Calculated properties

With DFT-r2SCAN, we obtain for Be3ZnLi2B2O8 in P-4 a mass density of 3.53 g cm⁻³, an energy relative to the most stable decomposition products of 56 meV/atom and a crystal binding energy relative to isolated atoms of 5.74 eV atom⁻¹.